At the HSE06 on r2SCAN geometries level, a Zn atom (neighbours O at 1.97, 1.98 and 2.00 Å; H at 1.68 Å; nearest metal Ga at 3.12 Å; 1.68 Å from the defect) at an O vacancy holding one H (charge +1; as H on metal; the missing O was bonded to 1 Ga and 3 Zn; nearest metals Zn at 1.7 Å, Zn at 2.1 Å, Zn at 2.2 Å, Ga at 3.0 Å and Zn at 3.4 Å) in a-Ga-Zn-O (cation ratio Ga:Zn = 1:5) (remark: such values missed their lab check; a learned potential made the glass) shows a quadrupole coupling C_Q of ⁶⁷Zn of -4.1 MHz and a field-gradient asymmetry η of 0.62.
According to r2SCAN, a Zn atom (neighbours O at 1.85, 1.89 and 1.98 Å; nearest metal Zn at 2.91 Å; 2.8 Å from the defect) at interstitial H (charge +1; as a hydroxyl; nearest metals Zn at 2.3 Å, In at 2.7 Å, Zn at 2.8 Å, In at 2.9 Å and Zn at 3.0 Å) in a-In-Zn-O (cation ratio In:Zn = 1:2) (remark: such values missed their lab check; a learned potential made the glass; includes a lasting rearrangement of the glass) has a quadrupole coupling C_Q of ⁶⁷Zn of 51.7 MHz and a field-gradient asymmetry η of 0.47.
At the HSE06 on r2SCAN geometries level, a Zn atom (bonded to 5 O at 1.96 to 2.42 Å) in a-Ga-Zn-O (cation ratio Ga:Zn = 1:2) (defect-free quenched configuration #7) (remark: such values missed their lab check; a learned potential made the glass) shows a quadrupole coupling C_Q of ⁶⁷Zn of -14.6 MHz.
At the HSE06 on r2SCAN geometries level, a Zn atom (bonded to 4 O; 2.61 Å from the defect) at interstitial H (charge +1; as a hydroxyl; nearest metals Zn at 2.4 Å, Zn at 2.4 Å, Zn at 2.5 Å, Ga at 2.6 Å and Zn at 2.6 Å) in amorphous multicomponent oxide with In, Ga and Zn cations in a mole ratio of 1:3:6 (remark: such values missed their lab check; a learned potential made the glass; the sign means little, as η is near 1) shows a quadrupole coupling C_Q of ⁶⁷Zn of 22.5 MHz.
According to r2SCAN, a Zn atom (bonded to 4 O; 3.73 Å from the defect) at an O vacancy (charge +2; the missing O was bonded to 2 Ga and 1 Zn; nearest metals Zn at 2.6 Å, Zn at 3.0 Å, Ga at 3.1 Å, Ga at 3.2 Å and Ga at 3.6 Å) in a-Ga-Zn-O (cation ratio Ga:Zn = 2:1) (remark: such values missed their lab check; a learned potential made the glass) has a quadrupole coupling C_Q of ⁶⁷Zn of -17.8 MHz and a field-gradient asymmetry η of 0.71.
According to HSE06 on r2SCAN geometries, a Zn atom (bonded to 4 O; 3.56 Å from the defect) at an O vacancy holding one H (charge -1; as H on metal; the missing O was bonded to 1 In and 3 Zn; nearest metals Zn at 1.6 Å, Zn at 1.9 Å, In at 2.1 Å, Zn at 2.5 Å and Zn at 3.1 Å) in a-In-Zn-O (cation ratio In:Zn = 1:5) (remark: such values missed their lab check; a learned potential made the glass; it may ionize in a larger cell; metals trap two of the electrons, and in HSE06 such forms are almost never as stable as charge +1) has a quadrupole coupling C_Q of ⁶⁷Zn of 16.1 MHz.
According to LAK on r2SCAN geometries, a Zn atom (bonded to 4 O; 3.63 Å from the defect) at interstitial H (charge -1; as H on metal; nearest metals Zn at 1.7 Å, Ga at 1.8 Å, Zn at 3.1 Å, Zn at 3.2 Å and Ga at 3.2 Å) in a-Ga-Zn-O (cation ratio Ga:Zn = 1:1) (remark: such values missed their lab check; a learned potential made the glass; usually not the lowest form at this charge; the sign means little, as η is near 1) has a quadrupole coupling C_Q of ⁶⁷Zn of 30.1 MHz.
At the HSE06 on r2SCAN geometries level, a Zn atom (bonded to 4 O at 1.98 to 2.06 Å) in amorphous multicomponent oxide with In, Ga and Zn cations in a mole ratio of 2:1:3 (defect-free quenched configuration #3) (remark: such values missed their lab check; a learned potential made the glass) shows a quadrupole coupling C_Q of ⁶⁷Zn of -19.9 MHz.
According to r2SCAN, a Zn atom (neighbours O at 1.99, 2.01 and 2.06 Å; H at 1.56 Å; nearest metal Zn at 2.88 Å; 1.56 Å from the defect) at interstitial H (charge -1; as H on metal; nearest metals Zn at 1.6 Å, Zn at 2.4 Å, Zn at 2.4 Å, Zn at 2.7 Å and Zn at 3.2 Å) in a-In-Zn-O (cation ratio In:Zn = 1:3) (remark: such values missed their lab check; a learned potential made the glass; usually not the lowest form at this charge; includes a lasting rearrangement of the glass) has a quadrupole coupling C_Q of ⁶⁷Zn of -26.4 MHz and a field-gradient asymmetry η of 0.72.